Calculated properties

Crystal; Space group; Case; Functional; Remark; Result
second transition state in the aqueous cleavage of the Ge-Ge bond of GeH2(OH)-GeH3 (a cluster model of germanium) by HF2⁻; -; "3 further explicit waters, etchant at 1 mol/L, direct path with no adduct; at this point: H transfer"; B3LYP-D4/C-PCM; -; "interatomic distance r(Ge-Ge) for the bond to the departing group 3.977 Å; unsigned wavenumber of the imaginary mode 964 1/cm"
AlHCl(ads) → AlH(ads) + Cl(ads) on NiAl(110) with mixed Al/Ni termination; -; -; r2SCAN+rVV10//rev-vdW-DF2; this method puts whole depositions too far uphill; ΔE_rxn (species adsorbed separately) 0.65 eV
HI adsorbed on Mo(111); -; -; r2SCAN+rVV10//rev-vdW-DF2; the same calculation in rev-vdW-DF2 missed its lab check on binding energies; "harmonic Gibbs free energy of adsorption at 10 Pa and 200 °C 0.15 eV; harmonic Gibbs free energy of adsorption at 10 Pa and 300 °C 0.37 eV; harmonic Gibbs free energy of adsorption at 10 Pa and 400 °C 0.59 eV"
the gas-phase reaction AlCl2(NEtMe) → AlCl(NEtMe) + Cl; -; -; r2SCAN-D4//PBE0-D3(BJ); not checked against measurements; bond dissociation enthalpy (BDE) at 298 K 484.1 kJ/mol
Ru(0001) surface with a 1/4 ML p(2×2) oxygen adlayer in hcp hollow sites; -; "surface Ru atom (bonded to 9 Ru, and to Cl of the adsorbate; 1.2 Å below the adsorbate-free surface's top heavy atom) beside intact adsorbed SiMe2Cl2, coverage 0.99 per nm²"; r2SCAN+rVV10; at best metastable, as a reacted form is lower; "d_min(Ru–Ru) 2.58 Å; longest Ru–Ru bond length 2.72 Å; bond length between surface Ru and adsorbate Cl 2.56 Å"
Ga2O3 in the amorphous state; -; O atom (neighbours Ga at 1.84 Å (which has 5 O), Ga at 1.86 Å (4 O), Ga at 1.97 Å (6 O)), defect-free, quenched sample 3, 1 eV broadening, energy scale calibrated to ZnO's measured peak; r2SCAN with half a core hole; "such values missed their lab check; a learned potential made the glass"; "O K-edge absorption onset at a cross section of 0.25 Mb 532.73 eV; normalized first moment of the O K-edge XAS spectrum over 528–548 eV 539.50 eV; location of the 1st of 2 maxima in the O K-edge absorption cross-section 535.2 eV; absorption peak position E_peak at the O K edge (peak 2 of 2) 540.4 eV"
cobalt silicide CoSi; P213; unsupported (100) film with a thickness of 0.22 nm, made, 4 atomic layers, both faces Co/Si-terminated and cut 0.87 Å above the next Co/Si layer; r2SCAN; "this method missed its lab check on elements' work functions; the relaxation wasn't fully converged; magnetic here, unlike the bulk, perhaps spuriously"; Φ 4.50 eV
wurtzite GaN; P63mc; N vacancy, charge +3, no free-carrier scattering, 1e20 defects/cm³, averaged over directions; PBEsol (partly with r2SCAN force constants) + T-matrix and Boltzmann transport; "the same calculation in r2SCAN missed its lab check on dopants that give free carriers; the defect's scattering is probably a little low; a lower structure may have been missed; this charge state may not be the stable one"; "lattice thermal conductivity κL at room temperature for a boundary mean free path of 20 nm 14.3 W m-1 K-1; lattice thermal conductivity κL at room temperature for a boundary mean free path of 100 nm 28.8 W m-1 K-1; lattice thermal conductivity κL at room temperature for a boundary mean free path of 1000 nm 50.6 W m-1 K-1"